We ran PET-OMat-S (machine-learned potential) on neutral antisite Sb on the Te sublattice (SbTe) (site 5 of 7) in GeBi2Sb2Te7 (P3m1, no. 156) (36-atom host supercell, chemical potentials taken from the elemental phases) (remark: doubtful: it includes the strain energy of another functional's geometry) and found that its formation energy is 0.83 eV. When Ru4CoNiAl6 (Cmmm, no. 65) is calculated with DFT (PBEsol), the maximum local spin moment is 0.352 μB.